According to vdW-DF-cx, a (11-20) slab of La-Ir-Ag compound La2IrAg (space group R-3m) (thickness t = 6.3 Å) has a work function of 2.76 eV.
According to vdW-DF, a neutral Bi vacancy in Ge2BiGaTe5 (space group R3m) (36-atom cell, from the pure elements) (remark: doubtful: it includes the strain energy of another functional's geometry) has an energy of formation of 0.74 eV.
According to r2SCAN, a neutral V_Te center (site 1 of 5) in ordered Cd0.8Zn0.2Te (space group Cm) (30-atom host supercell) has an average displacement of first-nearest-neighbor atoms away from the defect site of -0.068 Å and a maximum host-atom displacement Δr_max of 0.921 Å.
At the HSE12s level, a (001) film of Ca2ScO3 (about 10 Å thick ({110} on the underlying cubic axes)) shows a calculated band-gap energy of 0.00 eV.
At the PBEsol level, a (001) slab of calcium lanthanum silver telluride CaLaAgTe3 (space group P2_1/m) (thickness t = 9.5 Å) shows a mean nearest-neighbor separation of 2.970 Å, a distance between the top and bottom atomic planes of the slab of 7.134 Å and a closest atom–atom distance of 2.772 Å.
According to r2SCAN, the (100) surface of SrPt2GaGe (space group P4/nmm) (4.3 Å film) has a work function of 3.14 eV.
At the r2SCAN level, the Co-Sn compound CoSn4 (space group Ccce) shows a density of states within about 0.2 eV of the Fermi energy of 0.403 states/eV per atom.
Experimentally, CaF2 (Fm-3m) has a refractive index of 1.44 (fluorite, mean visible light, rounded). According to r2SCAN, calcium fluoride (CaF2) (space group Fm-3m) has a strong-absorption edge at α = 10 × 10⁴ cm⁻¹ of 9.045 eV, an optical reflectance for 589 nm light of 3.720 %, a RI at 589 nm of 1.478, a k (589 nm) of 0.000, a RI at 193 nm of 1.584 and a k (193 nm) of 0.000.
According to r2SCAN, P substituting for Te (next to 2 Cu) in YCuTe2 (space group P2/m) (1 in 16) has a lattice parameter a of 6.881 Å, a lattice constant b of 4.288 Å, a c lattice constant of 7.469 Å, a mean distance between the dopant and its 2 nearest neighbours of 2.258 Å and an atomic volume change ΔΩ/Ω0 of -1.788 %.
At the HSE06 level, GaAlSSe2 (space group Cc) shows a formation energy from the elements of -0.89 eV per atom.
According to rev-vdW-DF2, a Pb_Sn center (site 2 of 2) in magnesium tin telluride MgSn4Te5 (space group C2/m) (1 out of 12) has a calculated gap between the highest occupied and lowest unoccupied levels of 0.000 eV.
At the PBEsol+DMFT level, a Cr_Mn center in cesium lithium manganese telluride CsLiMnTe2 (space group I-4m2) (1 out of 5) (remark: not the ground state) shows a highest long-lived on-site d-electron moment in the paramagnetic (PM) phase of 4.779 μB and a max. instantaneous d moment of 4.804 μB.
According to TASK, the Mn-Fe compound Mn7Fe9 (space group Pm-3m) has a density of states within about 0.4 eV of the Fermi energy of 1.160 states/eV per atom, a spin polarization near the Fermi level of -34.73 % and a largest local magnetic moment (spin contribution) of 3.296 μB.
At the r2SCAN+D4 level, a neutral V_O center (3-fold site) in strontium carbonate (SrCO3) (space group Imm2) (30-atom cell, μi = μi(pure element)) shows an energy of formation of 4.83 eV.
At the PBEsol level, a (10-10) slab of La-Pt-In compound La3Pt2In3 (space group P-62m) (thickness t = 20.2 Å) shows a work function of 2.90 eV.
At the PBEsol level, a Pd_Au center (10-fold site) in Au-Cu-Sn compound Au2Cu2Sn (space group I4mm) (1 out of 10) shows a substitution energy of -0.31 eV.
According to BEEF-vdW, the Ni-Fe-Co-Pt compound Ni6Fe4CoPt (space group P1) has a density of states within about 0.4 eV of the Fermi energy of 0.981 states/eV per atom, a spin polarization near the Fermi level of -62.12 % and a largest local magnetic moment (spin contribution) of 2.764 μB.
Measurements on NaCNS (Pnma) find a formation enthalpy of -171 kJ/mol. According to PET-MAD-S 1.6 (machine-learned potential), NaCNS (space group Pnma) has a formation energy from the elements of -0.50 eV per atom.
According to BEEF-vdW, a Mg_Li center in lithium tungsten fluoride LiWF6 (space group Fm-3m) (1 out of 4) (remark: doubtful: the average over energy may be far from the value at the Fermi level itself, and can even change the other way) has a density of states within about 0.4 eV of the Fermi energy of 0.962 states/eV per atom.
At the HSE06 level, the (110) surface of RbCrCl3 (space group C2/c) (12.0 Å film) (remark: not the ground state) shows a net magnetization of 0.80 μB/atom.
At the HSE03 level, the Fe-Pt-Pd-Ni compound Fe5PtPd3Ni (space group P4mm) shows a calculated band-gap energy of 0.00 eV.
At the AM05 level, a neutral Al_Ca center in Ca-Rh-Al compound Ca2Rh3Al (space group R-3m) (24-atom host supercell) shows a density of states within about 0.4 eV of the Fermi energy of 0.673 states/eV per atom.
At the HSE06 level, a Sr_Ba center (8-fold site) in Ba-Zn-Sn compound Ba3Zn2Sn2 (space group C2/m) (1 out of 12) shows a density of states within about 0.4 eV of the Fermi energy of 0.465 states/eV per atom.
According to MACE-MPA-0 (machine-learned potential), the Pd-Ni-Au compound Pd2NiAu (space group R-3m) has a K0 of 154 GPa.